low-density amorphous structure of InGaZnO4 at 5.24 grams per cubic centimetre, Zn atom (bonded to 5 O; 2.73 Å from the defect) at interstitial H (charge -1; as H on metal; nearest metals Ga at 1.5 Å, Zn at 2.7 Å, Ga at 2.8 Å, Ga at 3.0 Å and In at 3.0 Å)
functional: LAK on r²SCAN geometries
remark: such values missed their lab check; a learned potential made the glass; usually not the lowest form at this charge
⁶⁷Zn C_Q: -21.1 MHz